First-principles data

alpha-quartz SiO2 (P3221), Sn on Si's site next to interstitial H, charge -1
functional: r2SCAN meta-GGA
remark: such values missed their lab check
initial-state ΔEB(Si 2p) w.r.t. perfect crystal (one atom at r = 3.2 Å from defect center, higher-valued of 2 site types at this r): -1.40 eV
defect-induced change in the 2p binding energy of one silicon atom 3.4 Å from the center of the defect (initial-state model, relative to the perfect crystal): -1.36 eV
defect-induced change in the 1s binding energy of one oxygen atom 3.7 Å from the center of the defect (initial-state model, relative to the perfect crystal): -0.95 eV
defect-induced change in the 1s binding energy of one oxygen atom 3.8 Å from the center of the defect (initial-state model, relative to the perfect crystal): -0.89 eV
initial-state O 1s core-level binding-energy shift relative to the perfect crystal (single atom 4.1 Å from the defect center, lower value of the 2 inequivalent sites at that distance): -0.78 eV
initial-state ΔEB(O 1s) w.r.t. perfect crystal (one atom at r = 4.1 Å from defect center, higher-valued of 2 site types at this r): -0.69 eV

diamond cubic Si (#227), substitutional oxygen dopant (O_Si), defect charge of 0
functional: r2SCAN meta-GGA
remark: such values missed their lab check; one k-point can split like atoms by about 0.3 eV; the frozen core may make Si's shifts 10 to 20% too large
defect-induced change in the 2p binding energy of one silicon atom 4.3 Å from the center of the defect (initial-state model, relative to the perfect crystal): -0.08 eV

zircon (ZrSiO₄), substitutional phosphorus on the silicon site (P_Si), defect charge of +1
functional: r2SCAN meta-GGA
remark: such values missed their lab check; the frozen core may make Si's shifts 10 to 20% too large
defect-induced change in the 2p binding energy of one silicon atom 3.6 Å from the center of the defect (initial-state model, relative to the perfect crystal): 0.25 eV

beta-Si3N4 (P63/m), Ag on Si's site, charge -3
functional: r2SCAN meta-GGA
remark: such values missed their lab check; the frozen core may make Si's shifts 10 to 20% too large
initial-state Si 2p core-level binding-energy shift relative to the perfect crystal (single atom 2.9 Å from the defect center, lower value of the 2 inequivalent sites at that distance): -2.09 eV
initial-state ΔEB(Si 2p) w.r.t. perfect crystal (one atom at r = 2.9 Å from defect center, higher-valued of 2 site types at this r): -2.00 eV
initial-state Si 2p core-level binding-energy shift relative to the perfect crystal (single atom 3.0 Å from the defect center, lower value of the 2 inequivalent sites at that distance): -2.10 eV
initial-state ΔEB(Si 2p) w.r.t. perfect crystal (one atom at r = 3.0 Å from defect center, higher-valued of 2 site types at this r): -2.01 eV
initial-state Si 2p core-level shift (CLS) in binding energy vs. pristine bulk, mean over 2 atoms 3.1 Å from the defect centre: -2.04 eV
defect-induced change in the 2p binding energy of one silicon atom 3.2 Å from the center of the defect (initial-state model, relative to the perfect crystal): -2.06 eV

4H-SiC, silicon-on-carbon antisite complexed with a fluorine interstitial defect (Si_C–Fᵢ), 4H phase, q = -1, C lattice site with 4 C–Si distances of 1.88–1.90 Å
functional: r2SCAN meta-GGA
remark: such values missed their lab check; the frozen core may make Si's shifts 10 to 20% too large
defect-induced change in the 2p binding energy of one silicon atom 1.1 Å from the center of the defect (initial-state model, relative to the perfect crystal): -3.21 eV
defect-induced change in the 2p binding energy of one silicon atom 1.8 Å from the center of the defect (initial-state model, relative to the perfect crystal): -0.94 eV
initial-state Si 2p core-level shift (CLS) in binding energy vs. pristine bulk, mean over 2 atoms 2.2 Å from the defect centre: -0.98 eV
initial-state Si 2p core-level shift (CLS) in binding energy vs. pristine bulk, mean over 2 atoms 2.7 Å from the defect centre: -0.15 eV
defect-induced change in the 2p binding energy of one silicon atom 3.0 Å from the center of the defect (initial-state model, relative to the perfect crystal): -0.25 eV
defect-induced change in the 2p binding energy of one silicon atom 3.2 Å from the center of the defect (initial-state model, relative to the perfect crystal): -1.08 eV

sinoite (Si₂N₂O), oxygen-on-nitrogen antisite complexed with the silicon vacancy (O_N–V_Si), defect charge of -1
functional: r2SCAN meta-GGA
remark: such values missed their lab check; the frozen core may make Si's shifts 10 to 20% too large
defect-induced change in the 2p binding energy of one silicon atom 1.2 Å from the center of the defect (initial-state model, relative to the perfect crystal): -0.17 eV
defect-induced change in the 2p binding energy of one silicon atom 2.8 Å from the center of the defect (initial-state model, relative to the perfect crystal): -1.60 eV
defect-induced change in the 2p binding energy of one silicon atom 3.4 Å from the center of the defect (initial-state model, relative to the perfect crystal): -0.22 eV
defect-induced change in the 2p binding energy of one silicon atom 3.6 Å from the center of the defect (initial-state model, relative to the perfect crystal): -0.35 eV
defect-induced change in the 2p binding energy of one silicon atom 4.4 Å from the center of the defect (initial-state model, relative to the perfect crystal): -1.05 eV
defect-induced change in the 2p binding energy of one silicon atom 4.7 Å from the center of the defect (initial-state model, relative to the perfect crystal): -0.13 eV

zincblende Si₀.₅Ge₀.₅, carbon interstitial defect (Cᵢ), ordered alloy, q = 0
functional: r2SCAN meta-GGA
remark: such values missed their lab check; one k-point can split like atoms by about 0.3 eV; the frozen core may make Si's shifts 10 to 20% too large
initial-state Si 2p core-level shift (CLS) in binding energy vs. pristine bulk, mean over 2 atoms 1.8 Å from the defect centre: -0.04 eV
initial-state Si 2p core-level shift (CLS) in binding energy vs. pristine bulk, mean over 2 atoms 3.5 Å from the defect centre: -0.01 eV
initial-state Si 2p core-level shift (CLS) in binding energy vs. pristine bulk, mean over 2 atoms 3.7 Å from the defect centre: -0.11 eV